Crystal; Space group; Case; Functional; Remark; Result
Ga₄AlSb₅; I4̄m2; Se(Sb) defect (site 1 of 3), 1 out of 15; r2SCAN+rVV10; doubtful: it includes the strain energy of another functional's geometry; substitution energy 0.07 eV
Cd₂HgS₂Te; Imm2; S(Te)⁰ defect, 30 atoms per supercell; PBEsol+D3(BJ); -; "computed widest gap near the Fermi level 0.200 eV; computed gap between filled and empty levels 0.200 eV"
CaSb₂S₄; P1; Sᵢ⁰ defect, 28-atom simulation cell, with respect to the elemental phases; vdW-DF2; -; formation energy 0.44 eV
Ta₃Ru₄Al; R3̄m; (112̄0) surface plane, 10.9-Å-thick slab; DFT (PBEsol); -; surface energy 2.44 J/m2
ScIr₂In; Fm3̄m; Mg(In) defect, 1 out of 8; DFT (PBEsol); -; substitution energy -0.37 eV
D022 vanadium trialuminide; I4/mmm; Pt(Al) defect (site 1 of 2), 1 out of 27; DFT (PBEsol); -; substitution energy -0.21 eV
La₆As₂P₃S; P1̄; -; DFT-LDA; -; density of states within about 0.4 eV of the Fermi level 0.205 states/eV per atom
HgZn₂S₂Se; R3m; (112̄0) surface plane, 9.8-Å-thick slab; r2SCAN+D3(BJ); -; electron affinity 4.10 eV
antimony sulfobromide; C2/m; Sb(S)⁰ defect, 36-atom simulation cell, with respect to the elemental phases; HSE06+D3(BJ); doubtful: it includes the strain energy of another functional's geometry; formation energy 1.94 eV
Sr₂Ba₃CaN₂Sb₂; Fmmm; -; r2SCAN meta-GGA; -; "density 4.996 g/cm³; mean distance to the nearest neighbour 2.821 Å; lattice constant a 10.38 Å; lattice constant b 10.52 Å; lattice constant c 10.94 Å; mean distance from Ca to its 2 nearest neighbours 2.442 Å"
Cu₂HgSnS₄; I4̄2m; As(Cu) defect, 1 out of 8; r2SCAN meta-GGA; -; substitution energy 2.61 eV
Hf₂CN; R3m; Si(C) defect, 1 out of 7; MS0; doubtful: it includes the strain energy of another functional's geometry; substitution energy 2.27 eV
Rb₂NaIrBr₆; P3̄m1; (101̄0) surface plane, 12.7-Å-thick slab; r2SCAN meta-GGA; -; ionization energy 5.16 eV
TaSi; P2₁3; -; HSE06 hybrid DFT; -; density of states within about 0.2 eV of the Fermi level 0.239 states/eV per atom
Co₄PtNi₄; I4/mmm; Vac(Ni)⁰ defect, 27 atoms per supercell; BEEF-vdW; -; "density of states within about 0.4 eV of the Fermi level 1.114 states/eV per atom; spin polarisation near the Fermi level -64.16 %; net spin moment of the cell 28.17 μB; largest spin moment on one atom 1.778 μB"
MgLaYAg; P4mm; -; vdW-DF-C09; doubtful: it includes the strain energy of another functional's geometry; formation energy -0.17 eV/atom